AlCo3Mn2 (Cmmm) was studied in r2SCAN meta-GGA, where its spin polarisation of the current, negative for the minority spin equals 86 %, its lowest plasma frequency of any direction equals 2.34 eV, its highest plasma frequency of any direction equals 3.70 eV, its resistivity times mean free path equals 18.5 10⁻¹⁶ Ω m², its resistivity times mean free path, along the best axis equals 14.5 10⁻¹⁶ Ω m² and its resistivity times mean free path, along the worst axis equals 33.5 10⁻¹⁶ Ω m².
ordered Hg0.5Cd0.5O (C2/m) was studied in HSE06+D3, where its calculated band gap equals 2.06 eV.
AgLaOSe (P4/nmm) was studied in evGW0 from r2SCAN, where its least direct gap by evGW0 equals 2.50 eV.
Within r2SCAN+rVV10, the (2-1-12) face of TiYSbO6 (P312) (against: Si) (remark: about 0.7 eV less on a face of like energy) is found to have a semilocal ionisation energy of 7.76 eV and a semilocal electron affinity of 4.36 eV.
U2Ca2O7 (Fd-3m) was studied in r2SCAN meta-GGA, where its bulk modulus equals 107 GPa.
Within r2SCAN+U, CaCo7Al16O32 (P-43m) is found to have a calculated band gap of 3.83 eV.
Mg16Ge10Si6AsN31 (P1) was studied in r2SCAN meta-GGA, where its electronic permittivity by r2SCAN equals 4.63.
Ta2Ce2C3 (R-3m) was studied in r2SCAN meta-GGA, where its net moment equals 0.00 μB/atom.